Q: What does r²SCAN give for an O atom (bonded to 3 Ga; 3.56 Å from the defect) at interstitial H (charge +1; as a hydroxyl; nearest metals Ga at 2.5 Å, Ga at 2.7 Å, Ga at 2.7 Å, In at 2.7 Å and Ga at 3.3 Å) in amorphous ternary oxide containing indium and gallium in a mole ratio of 1 to 2 (remark: such values missed their lab check; a learned potential made the glass)?
A: The NQCC C_Q for ¹⁷O is 6.63 MHz and the EFG tensor asymmetry is 0.40.

Task: estimate the HSE06 on r2SCAN geometries result for an O atom (bonded to 2 Ga and 1 Zn; 2.94 Å from the defect) at an O vacancy (charge +2; the missing O was bonded to 2 Ga and 2 Zn; nearest metals Ga at 2.2 Å, Zn at 2.4 Å, Ga at 2.4 Å, Zn at 2.7 Å and Zn at 2.8 Å) in amorphous ternary oxide containing gallium and zinc in a mole ratio of 2 to 1 (remark: such values missed their lab check; a learned potential made the glass).
Answer: NQCC C_Q for ¹⁷O -5.77 MHz

Task: estimate the r²SCAN result for an O atom (bonded to 1 In and 2 Ga; 2.87 Å from the defect) at an O vacancy holding two H (charge +2; as one H on metal and a hydroxyl; the missing O was bonded to 1 In, 2 Ga and 1 Zn; nearest metals Ga at 1.8 Å, Ga at 2.3 Å, In at 2.4 Å, Zn at 2.8 Å and Ga at 3.4 Å) in amorphous 2:3:1 indium-gallium-zinc oxide (remark: such values missed their lab check; a learned potential made the glass).
Answer: NQCC C_Q for ¹⁷O 6.06 MHz and EFG tensor asymmetry 0.46

Q: What does LAK on r2SCAN geometries give for an O atom (bonded to 3 In; 3.50 Å from the defect) at interstitial H (charge -1; as a hydroxyl; nearest metals Zn at 2.5 Å, Zn at 2.7 Å, In at 2.8 Å, In at 2.8 Å and In at 3.0 Å) in amorphous ternary oxide containing indium and zinc in a mole ratio of 1 to 1 (remark: such values missed their lab check; a learned potential made the glass; it may ionize in a larger cell; metals trap two of the electrons, and in HSE06 such forms are almost never as stable as charge +1)?
A: The NQCC C_Q for ¹⁷O is 4.71 MHz.

Q: What does LAK on r2SCAN geometries give for an O atom (bonded to 3 Ga; 3.09 Å from the defect) at an O vacancy (charge 0; the missing O was bonded to 3 Ga; nearest metals Ga at 1.4 Å, Ga at 1.5 Å, Ga at 2.8 Å, Ga at 3.2 Å and Ga at 3.3 Å) in glassy Ga2O3 (remark: such values missed their lab check; a learned potential made the glass)?
A: The NQCC C_Q for ¹⁷O is 5.36 MHz.

Task: estimate the r²SCAN result for an O atom (bonded to 2 In and 1 Ga; to 3 In and 1 Ga without the defect; 3.79 Å from the defect) at interstitial H (charge -1; as a hydroxyl; nearest metals In at 2.5 Å, In at 2.6 Å, Ga at 2.6 Å, In at 2.6 Å and In at 2.8 Å) in amorphous In-Ga-Zn oxide (In:Ga:Zn = 3:2:1) (remark: such values missed their lab check; a learned potential made the glass; it may ionize in a larger cell; metals trap two of the electrons, and in HSE06 such forms are almost never as stable as charge +1).
Answer: NQCC C_Q for ¹⁷O 5.58 MHz and EFG tensor asymmetry 0.50

Q: What does LAK on r2SCAN geometries give for an O atom (bonded to 4 In at 2.02 to 2.25 Å) in amorphous ternary oxide containing indium and zinc in a mole ratio of 2 to 1 (defect-free, melt-quenched sample 8) (remark: such values missed their lab check; a learned potential made the glass)?
A: The NQCC C_Q for ¹⁷O is -0.96 MHz.

Q: What does LAK on r2SCAN geometries give for an O atom (bonded to 4 Zn at 1.95 to 2.01 Å) in amorphous Ga-Zn oxide (Ga:Zn = 1:2) (defect-free, quenched sample 6) (remark: such values missed their lab check; a learned potential made the glass)?
A: The NQCC C_Q for ¹⁷O is 2.66 MHz.

Q: What does LAK on r2SCAN geometries give for an O atom (bonded to 3 In; 3.88 Å from the defect) at an O vacancy holding one H (charge -1; as H on metal; the missing O was bonded to 4 In; nearest metals In at 2.0 Å, In at 2.2 Å, In at 2.3 Å, In at 2.4 Å and Zn at 3.3 Å) in amorphous ternary oxide containing indium and zinc in a mole ratio of 5 to 1 (remark: such values missed their lab check; a learned potential made the glass; it may ionize in a larger cell; metals trap two of the electrons, and in HSE06 such forms are almost never as stable as charge +1)?
A: The NQCC C_Q for ¹⁷O is 4.76 MHz.

Task: estimate the r²SCAN result for an O atom (bonded to 1 Ga and 3 Zn; 3.04 Å from the defect) at interstitial H (charge -1; as a hydroxyl; nearest metals Zn at 2.5 Å, Ga at 2.5 Å, Zn at 2.5 Å, Ga at 2.7 Å and Zn at 3.0 Å) in amorphous In-Ga-Zn oxide (In:Ga:Zn = 1:3:6) (remark: such values missed their lab check; a learned potential made the glass; metals trap two of the electrons, and in HSE06 such forms are almost never as stable as charge +1; includes a lasting rearrangement of the glass).
Answer: NQCC C_Q for ¹⁷O -1.60 MHz and EFG tensor asymmetry 0.64

Task: estimate the r2SCAN with semicore states result for an O atom (bonded to 3 Ga at 1.85 to 1.94 Å) in amorphous ternary oxide containing indium and gallium in a mole ratio of 1 to 5 (defect-free, melt-quenched sample 6) (remark: such values missed their lab check; a learned potential made the glass).
Answer: NQCC C_Q for ¹⁷O 6.46 MHz

Task: estimate the r2SCAN with semicore states result for an O atom (bonded to 1 In, 2 Ga and 1 Zn at 1.87 to 2.25 Å) in amorphous 1:1:4 indium-gallium-zinc oxide (defect-free, melt-quenched sample 6) (remark: such values missed their lab check; a learned potential made the glass).
Answer: NQCC C_Q for ¹⁷O 2.05 MHz

Q: What does r²SCAN give for an O atom (bonded to 1 In, 1 Ga and 1 Zn; 3.10 Å from the defect) at interstitial H (charge -1; as H on metal; nearest metals Zn at 1.8 Å, In at 2.0 Å, Zn at 2.6 Å, Ga at 2.8 Å and Ga at 2.9 Å) in amorphous 1:3:2 indium-gallium-zinc oxide (remark: such values missed their lab check; a learned potential made the glass; usually not the lowest form at this charge)?
A: The NQCC C_Q for ¹⁷O is 4.60 MHz and the EFG tensor asymmetry is 0.79.

Q: What does LAK on r2SCAN geometries give for an O atom (bonded to 1 In, 2 Ga and 1 Zn; 3.48 Å from the defect) at interstitial H (charge -1; as a hydroxyl; nearest metals Ga at 2.5 Å, Zn at 2.7 Å, In at 2.7 Å, Ga at 3.0 Å and In at 3.0 Å) in amorphous In-Ga-Zn oxide (In:Ga:Zn = 1:4:1) (remark: such values missed their lab check; a learned potential made the glass; it may ionize in a larger cell; metals trap two of the electrons, and in HSE06 such forms are almost never as stable as charge +1; includes a lasting rearrangement of the glass)?
A: The NQCC C_Q for ¹⁷O is 3.02 MHz.

Task: estimate the r²SCAN result for an O atom (bonded to 3 Ga; 3.92 Å from the defect) at an O vacancy (charge +2; the missing O was bonded to 4 Ga; nearest metals Ga at 2.0 Å, Ga at 2.1 Å, Ga at 2.3 Å, Ga at 2.4 Å and Ga at 3.6 Å) in amorphous ternary oxide containing gallium and zinc in a mole ratio of 5 to 1 (remark: such values missed their lab check; a learned potential made the glass).
Answer: NQCC C_Q for ¹⁷O 5.38 MHz and EFG tensor asymmetry 0.78

Q: What does LAK on r2SCAN geometries give for an O atom (bonded to 2 In and 1 Ga at 1.84 to 2.06 Å) in amorphous 4:1:1 indium-gallium-zinc oxide (defect-free, melt-quenched sample 6) (remark: such values missed their lab check; a learned potential made the glass)?
A: The NQCC C_Q for ¹⁷O is 4.90 MHz.

Task: estimate the r2SCAN with semicore states result for an O atom (bonded to 1 In and 3 Zn at 1.96 to 2.14 Å) in amorphous 5:1:6 indium-gallium-zinc oxide (defect-free, melt-quenched sample 7) (remark: such values missed their lab check; a learned potential made the glass).
Answer: NQCC C_Q for ¹⁷O 2.65 MHz

Task: estimate the r²SCAN result for an O atom (bonded to 3 In and 1 Ga; 3.99 Å from the defect) at an O vacancy with one H 3.3 Å away (charge -1; as H on metal; the missing O was bonded to 2 Ga and 1 Zn; the metals nearest to the vacant site are Ga at 1.6 Å, In at 2.0 Å, Ga at 2.2 Å, Zn at 3.3 Å and In at 3.7 Å) in amorphous 10:1:1 indium-gallium-zinc oxide (remark: such values missed their lab check; a learned potential made the glass; it may ionize in a larger cell; metals trap two of the electrons, and in HSE06 such forms are almost never as stable as charge +1; includes a lasting rearrangement of the glass; the sign means little, as η is near 1).
Answer: NQCC C_Q for ¹⁷O -2.23 MHz and EFG tensor asymmetry 0.95

Q: What does r2SCAN with semicore states give for an O atom (bonded to 1 In and 2 Ga at 1.82 to 2.21 Å) in amorphous 1:2:1 indium-gallium-zinc oxide (defect-free, melt-quenched sample 6) (remark: such values missed their lab check; a learned potential made the glass)?
A: The NQCC C_Q for ¹⁷O is 5.21 MHz.

Q: What does r²SCAN give for an O atom (bonded to 3 In; 3.13 Å from the defect) at an O vacancy (charge +2; the missing O was bonded to 3 In; nearest metals In at 2.2 Å, In at 2.5 Å, In at 3.1 Å, Ga at 3.5 Å and In at 3.5 Å) in amorphous 3:1:1 indium-gallium-zinc oxide (remark: such values missed their lab check; a learned potential made the glass)?
A: The NQCC C_Q for ¹⁷O is 2.99 MHz and the EFG tensor asymmetry is 0.68.

Q: What does LAK on r2SCAN geometries give for an O atom (bonded to 4 Zn at 1.91 to 2.05 Å) (the higher in coupling of 2 such) in amorphous ternary oxide containing gallium and zinc in a mole ratio of 1 to 5 (defect-free, melt-quenched sample 6) (remark: such values missed their lab check; a learned potential made the glass)?
A: The NQCC C_Q for ¹⁷O is 3.02 MHz.

Task: estimate the LAK on r2SCAN geometries result for an O atom (bonded to 2 In and 2 Ga at 1.92 to 2.17 Å) in amorphous In-Ga oxide (In:Ga = 1:1) (defect-free, quenched sample 6) (remark: such values missed their lab check; a learned potential made the glass; the sign means little, as η is near 1).
Answer: NQCC C_Q for ¹⁷O -1.78 MHz

Q: What does HSE06 on r2SCAN geometries give for an O atom (bonded to 3 In; 3.91 Å from the defect) at interstitial H (charge +1; as a hydroxyl; nearest metals Ga at 2.3 Å, In at 2.5 Å, Ga at 2.8 Å, In at 2.9 Å and Zn at 3.0 Å) in amorphous 5:1:3 indium-gallium-zinc oxide (remark: such values missed their lab check; a learned potential made the glass; includes a lasting rearrangement of the glass)?
A: The NQCC C_Q for ¹⁷O is 5.57 MHz.

Task: estimate the r2SCAN with semicore states result for an O atom (bonded to 3 In and 1 Zn at 1.99 to 2.21 Å) (the lower in coupling of 2 such) in amorphous 2:1:3 indium-gallium-zinc oxide (defect-free, melt-quenched sample 5) (remark: such values missed their lab check; a learned potential made the glass).
Answer: NQCC C_Q for ¹⁷O -2.96 MHz

Q: What does LAK on r2SCAN geometries give for an O atom (bonded to 3 In; 3.05 Å from the defect) at an O vacancy (charge +2; the missing O was bonded to 2 In and 2 Ga; nearest metals Ga at 2.0 Å, Ga at 2.1 Å, In at 2.6 Å, In at 2.7 Å and In at 3.6 Å) in amorphous ternary oxide containing indium and gallium in a mole ratio of 3 to 1 (remark: such values missed their lab check; a learned potential made the glass)?
A: The NQCC C_Q for ¹⁷O is 4.04 MHz.

Task: estimate the HSE06 on r2SCAN geometries result for an O atom (neighbours Ga at 1.92 Å (which has 4 O), Ga at 2.02 Å (4 O), In at 2.32 Å (6 O), In at 2.41 Å (7 O); 2.63 Å from the defect) at an O vacancy with one H 4.4 Å away (charge +1; as H on metal; the missing O was bonded to 1 In and 2 Ga; the metals nearest to the vacant site are Ga at 2.1 Å, Ga at 2.5 Å, In at 2.7 Å, In at 3.1 Å and Ga at 3.2 Å) in amorphous ternary oxide containing indium and gallium in a mole ratio of 2 to 1 (remark: such values missed their lab check; a learned potential made the glass; the sign means little, as η is near 1).
Answer: NQCC C_Q for ¹⁷O 2.73 MHz and EFG tensor asymmetry 0.91

Task: estimate the LAK on r2SCAN geometries result for an O atom (bonded to 1 In and 3 Zn; 3.63 Å from the defect) at an O vacancy holding one H (charge -1; as H on metal; the missing O was bonded to 2 In and 1 Zn; nearest metals Zn at 1.9 Å, In at 2.1 Å, In at 2.2 Å, Zn at 2.6 Å and Zn at 2.9 Å) in amorphous In-Zn oxide (In:Zn = 1:3) (remark: such values missed their lab check; a learned potential made the glass; it may ionize in a larger cell; metals trap two of the electrons, and in HSE06 such forms are almost never as stable as charge +1).
Answer: NQCC C_Q for ¹⁷O 4.26 MHz

Q: What does r²SCAN give for an O atom (bonded to 3 In; 3.06 Å from the defect) at interstitial H (charge -1; as a hydroxyl; nearest metals Zn at 2.6 Å, In at 2.6 Å, In at 2.9 Å, In at 2.9 Å and In at 3.0 Å) in amorphous 2:1:2 indium-gallium-zinc oxide (remark: such values missed their lab check; a learned potential made the glass; it may ionize in a larger cell; metals trap two of the electrons, and in HSE06 such forms are almost never as stable as charge +1)?
A: The NQCC C_Q for ¹⁷O is 5.50 MHz and the EFG tensor asymmetry is 0.18.

Q: What does HSE06 on r2SCAN geometries give for an O atom (bonded to 4 In; 2.78 Å from the defect) at an O vacancy with one H 2.6 Å away (charge -1; as H on metal; the missing O was bonded to 4 In; the metals nearest to the vacant site are In at 1.8 Å, In at 2.1 Å, In at 2.3 Å, In at 3.0 Å and In at 3.9 Å) in glassy In2O3 (remark: such values missed their lab check; a learned potential made the glass; it may ionize in a larger cell; metals trap two of the electrons, and in HSE06 such forms are almost never as stable as charge +1)?
A: The NQCC C_Q for ¹⁷O is 3.35 MHz.

Task: estimate the HSE06 on r2SCAN geometries result for an O atom (bonded to 2 In and 1 Ga; 2.75 Å from the defect) at an O vacancy with one H 2.3 Å away (charge -1; as H on metal; the missing O was bonded to 1 In, 1 Ga and 1 Zn; the metals nearest to the vacant site are Ga at 1.6 Å, In at 1.8 Å, Zn at 2.6 Å, Zn at 2.9 Å and Ga at 3.4 Å) in amorphous 2:1:1 indium-gallium-zinc oxide (remark: such values missed their lab check; a learned potential made the glass; metals trap two of the electrons, and in HSE06 such forms are almost never as stable as charge +1).
Answer: NQCC C_Q for ¹⁷O 5.59 MHz

Task: estimate the r2SCAN with semicore states result for an O atom (bonded to 3 In and 1 Zn at 2.13 to 2.33 Å) in amorphous ternary oxide containing indium and zinc in a mole ratio of 1 to 2 (defect-free, melt-quenched sample 7) (remark: such values missed their lab check; a learned potential made the glass).
Answer: NQCC C_Q for ¹⁷O -2.92 MHz

Q: What does LAK on r2SCAN geometries give for an O atom (bonded to 1 In, 1 Ga and 2 Zn; 2.56 Å from the defect) at an O vacancy with one H 4.3 Å away (charge -1; as H on metal; the missing O was bonded to 2 In and 2 Zn; the metals nearest to the vacant site are In at 1.7 Å, Zn at 1.9 Å, Zn at 2.0 Å, Zn at 2.6 Å and Zn at 3.3 Å) in amorphous 1:1:2 indium-gallium-zinc oxide (remark: such values missed their lab check; a learned potential made the glass; it may ionize in a larger cell; metals trap two of the electrons, and in HSE06 such forms are almost never as stable as charge +1; includes a lasting rearrangement of the glass)?
A: The NQCC C_Q for ¹⁷O is 2.07 MHz.